Relaxed structures from a DFT study of Re on Mo's site beside O on Te's site in free-standing monolayer 2H-MoTe2

They can include metastable forms and reference structures, such as a clean host or a free molecule. Learned potentials proposed many of the starting structures, and made any amorphous part.

A slab (Mo35OReTe71, charge +2, net moment 1 μB), relaxed in r2SCAN+rVV10:
108
Lattice="21.2375 0 0 -10.6187 18.3922 0 0 0 20" pbc="T T F"
Te 0.001 2.021 7.997
Te 3.53 2.067 8.318
Te 17.709 2.067 8.318
Te -1.777 5.068 8.336
Te 1.779 5.068 8.336
Te 0.001 8.161 8.35
Te -8.882 17.385 8.339
Te -5.311 17.37 8.349
Te 5.313 17.369 8.349
Te 8.884 17.385 8.338
Te 10.619 2.048 8.399
Te 7.076 2.052 8.385
Te 14.163 2.052 8.385
Te 5.32 5.113 8.361
Te 8.85 5.113 8.401
Te 12.389 5.113 8.401
Te 15.919 5.113 8.36
Te -3.538 8.161 8.388
Te 3.54 8.161 8.389
Te 7.085 8.174 8.402
Te 10.619 8.174 8.41
Te 14.154 8.174 8.402
Te -5.318 11.235 8.403
Te -1.773 11.232 8.393
Te 1.775 11.232 8.393
Te 5.319 11.235 8.403
Te 8.85 11.238 8.402
Te 12.388 11.238 8.402
Te -7.092 14.311 8.378
Te -3.544 14.306 8.395
Te 0.001 14.302 8.395
Te 3.546 14.305 8.395
Te 7.094 14.311 8.379
Te 10.62 14.293 8.362
Te -1.772 17.377 8.389
Te 1.774 17.377 8.389
Re 0 0.209 10.011
Mo -1.582 2.926 10.032
Mo 1.584 2.926 10.032
Mo 3.513 0.03 10.111
Mo 17.726 0.029 10.111
Mo 0.001 6.089 10.118
Mo 7.05 0.002 10.173
Mo 10.619 0 10.19
Mo 14.189 0.003 10.172
Mo 5.27 3.079 10.155
Mo 8.842 3.07 10.193
Mo 12.397 3.07 10.193
Mo 15.969 3.079 10.155
Mo 3.54 6.083 10.158
Mo 7.065 6.123 10.193
Mo 10.619 6.126 10.205
Mo 14.174 6.123 10.193
Mo 17.698 6.083 10.157
Mo -1.751 9.167 10.175
Mo 1.752 9.168 10.176
Mo 5.308 9.181 10.195
Mo 8.85 9.199 10.205
Mo 12.389 9.199 10.205
Mo 15.931 9.18 10.194
Mo 0.001 12.249 10.188
Mo -7.089 12.282 10.194
Mo -3.546 12.258 10.191
Mo 3.548 12.258 10.191
Mo 7.091 12.282 10.194
Mo 10.619 12.274 10.193
Mo -5.335 15.345 10.172
Mo -1.771 15.336 10.187
Mo 1.773 15.335 10.187
Mo 5.336 15.346 10.172
Mo 8.884 15.36 10.155
Mo 12.356 15.358 10.155
O 0 2.003 10.989
Te 3.408 2.059 11.904
Te 17.831 2.059 11.903
Te -1.714 4.962 11.89
Te 1.715 4.961 11.89
Te -8.949 17.507 11.864
Te 8.951 17.508 11.865
Te 7.034 2.049 11.966
Te 10.62 2.044 11.988
Te 14.205 2.049 11.966
Te 5.283 5.089 11.982
Te 8.838 5.105 11.997
Te 12.401 5.105 11.996
Te 15.956 5.089 11.981
Te -3.516 8.126 11.967
Te 0.001 8.103 11.962
Te 3.518 8.126 11.967
Te 7.073 8.166 11.997
Te 10.62 8.173 12.003
Te 14.166 8.166 11.997
Te -5.315 11.238 11.986
Te -1.77 11.217 11.978
Te 1.772 11.217 11.979
Te 5.317 11.238 11.987
Te 8.851 11.254 11.997
Te 12.388 11.254 11.996
Te -3.557 14.319 11.973
Te 0.001 14.303 11.981
Te 3.559 14.319 11.974
Te 10.62 14.34 11.978
Te -7.111 14.351 11.973
Te 7.113 14.351 11.972
Te -5.366 17.401 11.954
Te -1.789 17.382 11.979
Te 1.791 17.382 11.978
Te 5.368 17.401 11.954

A slab (Mo35OReTe71, charge +1), relaxed in r2SCAN+rVV10:
108
Lattice="21.2375 0 0 -10.6187 18.3922 0 0 0 20" pbc="T T F"
Te -0.001 2.023 7.994
Te 3.531 2.067 8.312
Te 17.705 2.068 8.319
Te -1.779 5.069 8.33
Te 1.777 5.07 8.328
Te -8.885 17.384 8.337
Te -5.31 17.371 8.342
Te 5.31 17.372 8.348
Te 8.884 17.385 8.34
Te 7.076 2.053 8.379
Te 10.62 2.053 8.393
Te 14.161 2.053 8.383
Te 5.322 5.118 8.356
Te 8.853 5.115 8.4
Te 12.385 5.115 8.403
Te 15.915 5.117 8.362
Te -3.544 8.16 8.388
Te 0 8.165 8.352
Te 3.543 8.163 8.385
Te 7.085 8.178 8.404
Te 10.619 8.177 8.41
Te 14.152 8.176 8.405
Te -5.319 11.236 8.403
Te -1.774 11.233 8.394
Te 1.774 11.234 8.395
Te 5.319 11.239 8.403
Te 8.851 11.238 8.408
Te 12.385 11.237 8.408
Te -7.092 14.309 8.383
Te -3.546 14.304 8.393
Te 0.001 14.305 8.391
Te 3.546 14.305 8.395
Te 7.091 14.311 8.387
Te 10.618 14.294 8.362
Te -1.771 17.377 8.389
Te 1.773 17.377 8.393
Re 0 0.213 10.009
Mo -1.585 2.93 10.028
Mo 1.587 2.929 10.024
Mo 3.512 0.028 10.104
Mo 17.726 0.027 10.109
Mo 5.272 3.082 10.146
Mo -0.001 6.085 10.112
Mo 3.536 6.082 10.15
Mo 7.048 0.006 10.165
Mo 10.618 0.012 10.185
Mo 14.189 0.007 10.171
Mo 8.841 3.068 10.187
Mo 12.396 3.067 10.19
Mo 15.964 3.082 10.152
Mo 7.068 6.124 10.188
Mo 10.618 6.135 10.204
Mo 14.169 6.125 10.192
Mo 17.702 6.08 10.154
Mo -1.76 9.166 10.172
Mo 1.76 9.166 10.172
Mo 5.306 9.186 10.193
Mo 8.851 9.198 10.207
Mo 12.386 9.197 10.208
Mo 15.93 9.185 10.194
Mo -3.548 12.258 10.189
Mo 0 12.258 10.186
Mo 3.548 12.259 10.191
Mo 7.091 12.277 10.196
Mo 10.617 12.281 10.196
Mo 14.147 12.277 10.195
Mo -1.773 15.332 10.183
Mo 1.773 15.331 10.185
Mo -5.333 15.353 10.169
Mo 5.331 15.353 10.173
Mo 8.887 15.362 10.156
Mo 12.352 15.359 10.154
O 0.002 2.009 10.982
Te 3.411 2.061 11.892
Te 17.828 2.062 11.896
Te -1.712 4.963 11.886
Te 1.713 4.963 11.882
Te -5.366 17.406 11.948
Te -8.948 17.51 11.859
Te 8.951 17.511 11.862
Te 10.617 2.048 11.984
Te 7.032 2.051 11.957
Te 14.203 2.051 11.963
Te 5.283 5.091 11.971
Te 8.838 5.105 11.989
Te 12.397 5.105 11.991
Te 15.954 5.093 11.976
Te -3.519 8.124 11.963
Te 0 8.103 11.951
Te 3.519 8.124 11.961
Te 7.07 8.165 11.992
Te 10.618 8.174 12.006
Te 14.167 8.167 11.995
Te -5.313 11.239 11.986
Te -1.77 11.217 11.972
Te 1.769 11.216 11.971
Te 5.313 11.239 11.987
Te 8.851 11.252 11.997
Te 12.386 11.252 11.996
Te -3.559 14.319 11.968
Te -0.001 14.306 11.978
Te 3.557 14.318 11.972
Te 10.62 14.344 11.98
Te -7.108 14.352 11.966
Te 7.109 14.352 11.967
Te -1.79 17.384 11.967
Te 1.787 17.384 11.969
Te 5.365 17.406 11.953

A slab (Mo35OReTe71, net moment 1 μB), relaxed in r2SCAN+rVV10:
108
Lattice="21.2375 0 0 -10.6187 18.3922 0 0 0 20" pbc="T T F"
Te -0.022 2.036 7.995
Te 3.516 2.058 8.348
Te 17.68 2.067 8.32
Te -1.791 5.082 8.329
Te 1.769 5.076 8.328
Te -5.253 17.345 8.315
Te 5.294 17.369 8.346
Te 8.855 17.391 8.329
Te 7.076 2.035 8.397
Te 10.616 2.047 8.402
Te 14.151 2.051 8.39
Te 5.313 5.107 8.37
Te 8.844 5.109 8.411
Te 12.377 5.116 8.41
Te 15.906 5.123 8.365
Te -3.548 8.169 8.39
Te -0.003 8.166 8.356
Te 3.539 8.159 8.391
Te 7.079 8.175 8.41
Te 10.613 8.18 8.411
Te 14.147 8.183 8.407
Te -5.316 11.243 8.402
Te -1.767 11.231 8.395
Te 1.775 11.231 8.399
Te 5.315 11.235 8.402
Te 8.849 11.243 8.404
Te 12.385 11.252 8.415
Te -7.078 14.325 8.382
Te -3.53 14.295 8.405
Te 0.009 14.296 8.394
Te 3.545 14.299 8.397
Te 7.089 14.312 8.392
Te 10.623 14.314 8.358
Te -8.877 17.438 8.403
Te -1.749 17.365 8.397
Te 1.772 17.368 8.396
Re -0.094 0.232 10.019
Mo -1.626 2.951 10.023
Mo 1.549 2.965 10.033
Mo 17.695 0.022 10.11
Mo -0.005 6.089 10.114
Mo -6.961 18.38 10.121
Mo 10.63 0.005 10.194
Mo 14.18 -0.002 10.174
Mo 5.28 3.076 10.159
Mo 8.841 3.06 10.197
Mo 12.389 3.067 10.196
Mo 15.949 3.088 10.154
Mo 3.521 6.085 10.156
Mo 7.062 6.124 10.195
Mo 10.61 6.139 10.207
Mo 14.162 6.132 10.193
Mo 17.692 6.093 10.154
Mo -1.761 9.17 10.175
Mo 1.758 9.167 10.176
Mo 5.302 9.188 10.196
Mo 8.848 9.204 10.206
Mo 12.381 9.202 10.206
Mo 15.925 9.194 10.194
Mo -3.538 12.245 10.193
Mo -7.077 12.291 10.194
Mo 0.003 12.253 10.19
Mo 3.55 12.255 10.193
Mo 7.086 12.271 10.194
Mo 10.606 12.297 10.191
Mo -1.752 15.322 10.191
Mo 1.776 15.322 10.19
Mo 12.362 15.341 10.153
Mo -5.312 15.354 10.175
Mo 5.323 15.353 10.173
Mo 8.885 15.375 10.152
Mo -3.545 18.366 10.178
O -0.04 2.033 10.974
Te -8.946 17.543 11.807
Te 3.399 2.053 11.88
Te 17.807 2.063 11.893
Te -1.727 4.972 11.883
Te 1.703 4.972 11.894
Te 8.923 17.512 11.879
Te 7.035 2.034 11.962
Te 10.617 2.045 11.992
Te 14.196 2.049 11.963
Te 5.274 5.086 11.974
Te 8.832 5.103 11.993
Te 12.391 5.11 11.991
Te 15.945 5.099 11.974
Te -3.525 8.132 11.962
Te -0.004 8.104 11.952
Te 3.516 8.124 11.965
Te 7.068 8.168 11.992
Te 10.613 8.181 12.005
Te 14.16 8.175 11.993
Te -5.314 11.244 11.988
Te -1.764 11.212 11.978
Te 1.772 11.213 11.975
Te 5.313 11.238 11.989
Te 8.85 11.26 11.994
Te 12.383 11.268 11.983
Te -3.544 14.306 11.969
Te 0.01 14.296 11.988
Te 3.56 14.312 11.975
Te -7.1 14.362 11.969
Te 7.111 14.353 11.958
Te 10.623 14.361 11.977
Te -5.307 17.373 12
Te -1.765 17.37 11.98
Te 1.791 17.374 11.977
Te 5.352 17.401 11.958

A slab (Mo35OReTe71, net moment 1 μB), relaxed in r2SCAN+rVV10:
108
Lattice="21.2375 0 0 -10.6187 18.3922 0 0 0 20" pbc="T T F"
Te -0.007 2.119 7.979
Te 3.511 2.084 8.323
Te 17.716 2.082 8.33
Te -1.786 5.125 8.34
Te 1.779 5.125 8.341
Te -5.333 17.377 8.349
Te 7.062 2.057 8.402
Te 10.616 2.055 8.414
Te 14.168 2.055 8.406
Te 5.312 5.128 8.378
Te 8.847 5.113 8.424
Te 12.386 5.113 8.426
Te 15.919 5.124 8.386
Te -3.542 8.18 8.409
Te -0.004 8.198 8.374
Te 3.536 8.183 8.405
Te 7.075 8.176 8.424
Te 10.617 8.171 8.426
Te 14.158 8.174 8.426
Te -5.308 11.233 8.413
Te -1.773 11.249 8.415
Te 5.303 11.236 8.414
Te 8.84 11.228 8.426
Te 12.392 11.228 8.425
Te 1.767 11.25 8.415
Te -7.083 14.288 8.372
Te -3.551 14.313 8.416
Te -0.003 14.316 8.409
Te 3.544 14.313 8.418
Te 7.074 14.289 8.377
Te 10.613 14.262 8.359
Te -8.937 17.366 8.39
Te -1.778 17.384 8.407
Te 1.772 17.383 8.411
Te 5.324 17.376 8.359
Te 8.926 17.364 8.391
Re -0.007 0.369 9.991
Mo -1.587 3.002 10.034
Mo 1.578 2.999 10.032
Mo 3.505 0.044 10.105
Mo 17.727 0.04 10.112
Mo -0.005 6.122 10.131
Mo 7.033 0.002 10.179
Mo 10.614 0.016 10.205
Mo 14.194 0.004 10.185
Mo 5.254 3.093 10.162
Mo 8.835 3.066 10.207
Mo 12.396 3.065 10.21
Mo 15.973 3.089 10.17
Mo 3.533 6.111 10.173
Mo 7.06 6.124 10.209
Mo 10.616 6.132 10.223
Mo 14.171 6.125 10.213
Mo 17.7 6.108 10.177
Mo -5.303 9.192 10.214
Mo -1.762 9.189 10.197
Mo 1.756 9.188 10.196
Mo 5.297 9.194 10.213
Mo 8.846 9.187 10.221
Mo 12.387 9.187 10.221
Mo -7.066 12.271 10.205
Mo -3.549 12.261 10.207
Mo -0.004 12.274 10.208
Mo 3.543 12.261 10.209
Mo 7.062 12.271 10.206
Mo 10.616 12.264 10.204
Mo -1.774 15.342 10.2
Mo 1.767 15.34 10.203
Mo 8.868 15.261 10.164
Mo 12.362 15.26 10.162
Mo -5.354 15.356 10.177
Mo 5.343 15.353 10.183
O -0.006 2.133 11.021
Te -8.997 17.492 11.801
Te 8.991 17.491 11.807
Te 3.382 2.07 11.894
Te 17.849 2.069 11.899
Te -1.715 5.003 11.91
Te 1.711 5.003 11.904
Te 7.015 2.05 11.967
Te 10.614 2.049 12.004
Te 14.212 2.049 11.975
Te 5.273 5.097 11.99
Te 8.832 5.103 12.006
Te 12.397 5.104 12.009
Te 15.957 5.096 11.995
Te -3.52 8.143 11.989
Te -0.002 8.13 11.976
Te 3.515 8.144 11.987
Te 7.065 8.167 12.008
Te 10.616 8.173 12.021
Te 14.167 8.168 12.011
Te -5.308 11.241 12.008
Te -1.772 11.237 11.996
Te 1.765 11.236 11.995
Te 5.304 11.241 12.008
Te 8.841 11.246 11.998
Te 12.393 11.247 11.998
Te -7.101 14.333 11.992
Te -3.57 14.333 11.975
Te -0.005 14.322 12
Te 3.561 14.33 11.98
Te 7.094 14.332 11.994
Te 10.615 14.312 11.997
Te -5.397 17.412 11.955
Te -1.802 17.392 11.983
Te 1.79 17.391 11.986
Te 5.387 17.41 11.96

A slab (Mo35OReTe71, net moment 1 μB), relaxed in HSE06:
108
Lattice="21.0747 0 0 -10.5374 18.2512 0 0 0 20" pbc="T T F"
Te -0.036 2.03 8.002
Te 17.537 2.051 8.314
Te -1.781 5.049 8.321
Te 1.748 5.036 8.321
Te 15.779 5.087 8.349
Te -0.003 8.104 8.344
Te 10.544 14.213 8.344
Te -5.19 17.201 8.288
Te 5.249 17.237 8.334
Te 8.775 17.261 8.304
Te 3.476 2.033 8.364
Te 7.019 2.016 8.386
Te 10.533 2.032 8.385
Te 14.037 2.038 8.374
Te 5.27 5.064 8.353
Te 8.772 5.069 8.397
Te 12.277 5.08 8.394
Te -3.523 8.109 8.378
Te 3.512 8.091 8.383
Te 7.024 8.114 8.394
Te 10.529 8.122 8.393
Te 14.036 8.126 8.39
Te -1.751 11.143 8.382
Te 1.764 11.142 8.387
Te 5.276 11.15 8.387
Te -5.274 11.159 8.385
Te 8.781 11.162 8.388
Te 12.289 11.174 8.402
Te -7.021 14.223 8.375
Te -3.496 14.181 8.393
Te 0.014 14.184 8.378
Te 3.519 14.189 8.382
Te 7.04 14.21 8.387
Te -1.729 17.23 8.385
Te 1.761 17.234 8.383
Te -8.808 17.32 8.409
Re -0.128 0.233 10.012
Mo -1.627 2.938 10.011
Mo 1.506 2.954 10.031
Mo 17.558 0.013 10.096
Mo 5.247 3.061 10.142
Mo 15.816 3.07 10.134
Mo 3.497 6.028 10.14
Mo 17.548 6.049 10.135
Mo -0.009 6.05 10.102
Mo 12.264 15.226 10.137
Mo 8.826 15.278 10.134
Mo -6.864 18.201 10.113
Mo 10.553 0.008 10.173
Mo 14.071 0.003 10.154
Mo 8.775 3.033 10.175
Mo 12.289 3.046 10.173
Mo 7.001 6.08 10.172
Mo 10.525 6.096 10.183
Mo 14.049 6.089 10.169
Mo -1.746 9.1 10.155
Mo 1.742 9.095 10.157
Mo 5.263 9.119 10.174
Mo 8.78 9.137 10.183
Mo 12.282 9.135 10.182
Mo 15.799 9.129 10.172
Mo -3.509 12.147 10.172
Mo -7.019 12.199 10.172
Mo 0.007 12.159 10.17
Mo 3.525 12.161 10.172
Mo 7.034 12.177 10.173
Mo 10.52 12.211 10.17
Mo -5.258 15.238 10.157
Mo -1.73 15.2 10.171
Mo 1.765 15.202 10.169
Mo 5.276 15.239 10.154
Mo -3.512 18.219 10.16
O -0.061 2.033 10.97
Te 3.375 2.03 11.845
Te -8.875 17.415 11.779
Te 6.983 2.015 11.935
Te 14.08 2.037 11.936
Te 17.654 2.049 11.867
Te -1.724 4.945 11.863
Te 1.687 4.943 11.881
Te 15.814 5.066 11.948
Te -0.005 8.048 11.931
Te -3.503 8.074 11.934
Te 3.491 8.059 11.935
Te 1.761 11.127 11.947
Te -3.508 14.191 11.942
Te 3.533 14.201 11.949
Te 7.061 14.248 11.924
Te -7.041 14.255 11.939
Te 1.779 17.24 11.949
Te 5.303 17.267 11.935
Te 8.838 17.376 11.876
Te 10.535 2.03 11.965
Te 5.237 5.047 11.954
Te 8.762 5.065 11.96
Te 12.291 5.074 11.96
Te 7.014 8.107 11.963
Te 10.53 8.122 11.974
Te 14.047 8.117 11.962
Te -1.748 11.127 11.951
Te -5.273 11.159 11.962
Te 5.275 11.152 11.961
Te 8.783 11.176 11.966
Te 12.287 11.187 11.951
Te 0.015 14.184 11.962
Te 10.543 14.256 11.954
Te -5.237 17.225 11.998
Te -1.742 17.234 11.952

A slab (Mo35OReTe71, charge -1, net moment 2 μB), relaxed in r2SCAN+rVV10:
108
Lattice="21.2375 0 0 -10.6187 18.3922 0 0 0 20" pbc="T T F"
Te -0.048 2.148 7.969
Te 17.683 2.08 8.317
Te -1.806 5.15 8.327
Te 1.768 5.123 8.325
Te -5.245 17.326 8.305
Te 3.477 2.04 8.381
Te 7.06 2.028 8.41
Te 10.612 2.047 8.412
Te 14.153 2.053 8.404
Te 5.3 5.106 8.379
Te 8.834 5.106 8.432
Te 12.372 5.118 8.426
Te 15.903 5.135 8.376
Te -3.551 8.195 8.403
Te -0.003 8.198 8.367
Te 3.538 8.172 8.412
Te 7.074 8.174 8.429
Te 10.609 8.18 8.433
Te 14.146 8.188 8.43
Te -5.308 11.245 8.417
Te -1.762 11.246 8.412
Te 1.777 11.243 8.414
Te 5.311 11.233 8.419
Te 8.846 11.24 8.442
Te 12.393 11.249 8.442
Te -7.071 14.311 8.394
Te -3.527 14.295 8.426
Te 0.015 14.303 8.406
Te 3.554 14.305 8.422
Te 7.082 14.293 8.388
Te 10.624 14.29 8.376
Te -1.746 17.365 8.412
Te 1.781 17.371 8.406
Te 5.316 17.37 8.354
Te 8.906 17.366 8.387
Te -8.922 17.433 8.458
Re -0.105 0.426 9.998
Mo -1.647 3.033 10.018
Mo 1.492 3.038 10.035
Mo 17.703 0.039 10.11
Mo -0.007 6.128 10.121
Mo -6.926 18.331 10.127
Mo 10.638 0.008 10.205
Mo 8.834 3.049 10.208
Mo 5.267 3.083 10.165
Mo 12.384 3.067 10.207
Mo 15.955 3.099 10.16
Mo 3.518 6.094 10.171
Mo 7.044 6.122 10.21
Mo 10.606 6.137 10.224
Mo 14.159 6.132 10.208
Mo 17.682 6.125 10.167
Mo -5.308 9.205 10.214
Mo -1.76 9.189 10.191
Mo 1.755 9.185 10.193
Mo 5.3 9.193 10.216
Mo 8.841 9.19 10.229
Mo 12.378 9.198 10.228
Mo -3.533 12.244 10.212
Mo -7.054 12.282 10.216
Mo 0.01 12.265 10.207
Mo 3.549 12.253 10.211
Mo 7.06 12.274 10.216
Mo 10.618 12.284 10.219
Mo -1.743 15.322 10.205
Mo 1.777 15.331 10.204
Mo 8.866 15.274 10.176
Mo 12.372 15.275 10.178
Mo -5.309 15.355 10.191
Mo 5.345 15.355 10.187
Mo -3.553 18.353 10.187
Mo 3.572 18.387 10.182
O -0.078 2.18 11.035
Te 8.969 17.507 11.824
Te -8.988 17.554 11.76
Te 3.358 2.042 11.851
Te 17.82 2.079 11.89
Te -1.737 5.022 11.895
Te 1.693 5.006 11.916
Te 7.016 2.027 11.966
Te 10.614 2.043 12.003
Te 14.203 2.05 11.965
Te 5.26 5.077 11.99
Te 8.82 5.095 12
Te 12.388 5.106 12.005
Te 15.946 5.104 11.985
Te -0.005 8.126 11.969
Te 3.512 8.132 11.98
Te -3.525 8.151 11.982
Te 7.059 8.161 12.012
Te 10.61 8.176 12.026
Te 14.161 8.175 12.008
Te -5.302 11.245 12.015
Te -1.757 11.225 11.996
Te 1.773 11.225 11.996
Te 5.305 11.236 12.015
Te 8.843 11.254 12.006
Te 12.396 11.262 12.005
Te -7.086 14.35 11.998
Te -3.539 14.31 11.981
Te 0.016 14.305 12.005
Te 3.569 14.323 11.981
Te 7.096 14.337 12.001
Te 10.623 14.34 12.011
Te -5.303 17.363 12.031
Te -1.763 17.374 11.987
Te 1.802 17.381 11.988
Te 5.379 17.412 11.962

A slab (Mo35OReTe71, charge -1), relaxed in r2SCAN+rVV10:
108
Lattice="21.2375 0 0 -10.6187 18.3922 0 0 0 20" pbc="T T F"
Te 0 2.154 7.97
Te 3.498 2.09 8.335
Te 17.74 2.09 8.336
Te -1.783 5.151 8.334
Te 1.783 5.151 8.334
Te 7.058 2.055 8.407
Te 10.619 2.055 8.414
Te 14.18 2.055 8.406
Te 5.31 5.127 8.386
Te 8.848 5.113 8.429
Te 12.39 5.114 8.43
Te 15.928 5.127 8.387
Te -3.538 8.192 8.405
Te 0 8.213 8.369
Te 3.538 8.192 8.404
Te 7.077 8.178 8.434
Te 10.619 8.175 8.435
Te 14.161 8.179 8.435
Te -5.301 11.236 8.418
Te 5.302 11.236 8.417
Te -1.769 11.259 8.411
Te 1.769 11.259 8.412
Te 10.619 14.243 8.377
Te -7.073 14.277 8.375
Te -3.553 14.319 8.426
Te 0 14.323 8.405
Te 3.554 14.319 8.426
Te 7.073 14.277 8.375
Te -8.965 17.336 8.436
Te 8.965 17.335 8.436
Te -5.345 17.377 8.36
Te -1.78 17.388 8.409
Te 1.78 17.388 8.409
Te 5.345 17.377 8.36
Te 8.838 11.231 8.451
Te 12.399 11.231 8.451
Re -0.001 0.445 9.976
Mo -1.566 3.045 10.036
Mo 1.568 3.044 10.035
Mo 3.498 0.045 10.112
Mo 17.739 0.044 10.112
Mo 0 6.144 10.127
Mo 7.033 0.002 10.183
Mo 10.619 0.017 10.202
Mo 14.205 0.003 10.183
Mo 5.254 3.091 10.167
Mo 8.837 3.062 10.208
Mo 12.401 3.062 10.209
Mo 15.983 3.09 10.168
Mo -3.531 6.126 10.174
Mo 3.532 6.127 10.174
Mo 7.061 6.123 10.212
Mo 10.618 6.132 10.227
Mo 14.177 6.123 10.213
Mo -5.292 9.197 10.217
Mo -1.758 9.201 10.193
Mo 1.759 9.2 10.192
Mo 5.292 9.197 10.217
Mo 8.849 9.182 10.232
Mo 12.389 9.181 10.232
Mo -7.041 12.275 10.219
Mo -3.541 12.261 10.21
Mo 0 12.283 10.204
Mo 3.541 12.261 10.209
Mo 7.041 12.275 10.219
Mo 10.619 12.258 10.228
Mo 8.855 15.195 10.186
Mo 12.382 15.196 10.186
Mo -1.767 15.346 10.2
Mo 1.767 15.346 10.2
Mo -5.36 15.354 10.187
Mo 5.36 15.354 10.187
O -0.001 2.198 11.046
Te -9.026 17.478 11.769
Te 9.025 17.477 11.77
Te 3.367 2.078 11.893
Te 17.871 2.078 11.892
Te -1.713 5.033 11.912
Te 1.713 5.033 11.911
Te 7.014 2.048 11.969
Te 10.619 2.048 12.001
Te 14.223 2.048 11.97
Te 5.269 5.098 11.989
Te 8.834 5.1 12.007
Te 12.403 5.1 12.007
Te 15.969 5.098 11.989
Te 0 8.145 11.972
Te -3.511 8.153 11.988
Te 3.511 8.153 11.988
Te 7.061 8.166 12.011
Te 10.619 8.169 12.03
Te 14.176 8.166 12.012
Te -5.292 11.239 12.017
Te -1.763 11.244 11.994
Te 1.763 11.243 11.993
Te 5.292 11.238 12.016
Te 8.831 11.244 12.006
Te 12.407 11.244 12.006
Te -7.08 14.32 12.023
Te -3.564 14.336 11.973
Te 0 14.327 11.998
Te 3.564 14.336 11.973
Te 7.08 14.32 12.023
Te 10.619 14.293 12.027
Te -5.406 17.417 11.958
Te -1.798 17.395 11.982
Te 1.798 17.395 11.982
Te 5.406 17.417 11.958

A slab (Mo35OReTe71, charge -1, net moment 2 μB), relaxed in r2SCAN+rVV10:
108
Lattice="21.2375 0 0 -10.6187 18.3922 0 0 0 20" pbc="T T F"
Te -0.113 2.021 7.975
Te 17.619 2.047 8.299
Te -1.803 5.076 8.326
Te -5.241 17.34 8.298
Te 5.271 17.354 8.343
Te 8.821 17.366 8.317
Te 7.09 2.027 8.38
Te 10.615 2.036 8.398
Te 14.127 2.04 8.385
Te 3.494 2.074 8.421
Te 1.799 5.061 8.369
Te 5.324 5.108 8.373
Te 8.844 5.098 8.422
Te 12.369 5.111 8.412
Te 15.894 5.117 8.366
Te -3.551 8.164 8.394
Te 0 8.152 8.358
Te 3.546 8.174 8.378
Te 7.074 8.175 8.423
Te 10.608 8.18 8.414
Te 14.142 8.184 8.411
Te -5.321 11.243 8.403
Te -1.77 11.222 8.396
Te 1.77 11.221 8.407
Te 5.311 11.239 8.402
Te 8.845 11.246 8.411
Te 12.381 11.257 8.418
Te -7.084 14.339 8.396
Te -3.531 14.287 8.404
Te 0.003 14.287 8.392
Te 3.532 14.291 8.396
Te 7.075 14.305 8.391
Te 10.616 14.32 8.362
Te -1.755 17.36 8.409
Te 1.761 17.355 8.393
Te -8.897 17.464 8.416
Re 21.071 0.233 10.013
Mo 1.377 2.92 10.029
Mo 19.523 2.928 10.009
Mo 17.671 0.008 10.102
Mo -0.02 6.085 10.113
Mo -6.932 18.317 10.126
Mo 10.635 -0.001 10.195
Mo 8.852 3.031 10.2
Mo 5.369 3.093 10.171
Mo 12.379 3.057 10.196
Mo 15.917 3.073 10.151
Mo 3.583 6.144 10.168
Mo 7.068 6.121 10.202
Mo 10.611 6.138 10.209
Mo 14.154 6.128 10.192
Mo 17.682 6.084 10.153
Mo -1.759 9.164 10.174
Mo 1.763 9.154 10.178
Mo 5.287 9.205 10.2
Mo 8.849 9.207 10.21
Mo 12.374 9.205 10.207
Mo 15.922 9.195 10.195
Mo -3.541 12.24 10.193
Mo -0.004 12.25 10.191
Mo -7.08 12.292 10.195
Mo 3.546 12.255 10.194
Mo 7.076 12.274 10.197
Mo 10.604 12.303 10.194
Mo -1.754 15.306 10.192
Mo 1.766 15.313 10.19
Mo 5.307 15.342 10.173
Mo -5.294 15.36 10.178
Mo 8.863 15.365 10.154
Mo 12.343 15.357 10.157
Mo -3.554 18.372 10.181
Mo 3.544 18.381 10.172
O -0.171 2.006 11.005
Te 3.383 2.072 11.812
Te -8.971 17.574 11.793
Te 17.757 2.044 11.896
Te -1.739 4.952 11.874
Te 1.727 4.96 11.858
Te 8.888 17.496 11.883
Te 7.058 2.022 11.989
Te 10.621 2.032 11.999
Te 14.176 2.037 11.964
Te 5.289 5.091 11.992
Te 8.836 5.091 11.989
Te 12.386 5.104 11.99
Te 15.934 5.091 11.97
Te -3.528 8.125 11.958
Te -0.005 8.087 11.951
Te 3.522 8.146 11.989
Te 7.064 8.172 11.988
Te 10.61 8.18 12.006
Te 14.155 8.175 11.989
Te -5.318 11.243 11.989
Te -1.767 11.203 11.977
Te 1.766 11.206 11.97
Te 5.309 11.245 11.995
Te 8.847 11.263 11.993
Te 12.381 11.272 11.984
Te -3.544 14.297 11.973
Te 0.004 14.287 11.99
Te 3.548 14.306 11.977
Te 7.095 14.349 11.962
Te -7.104 14.375 11.959
Te 10.613 14.368 11.979
Te -5.295 17.367 12.025
Te -1.769 17.363 11.971
Te 1.783 17.362 11.979
Te 5.334 17.391 11.953
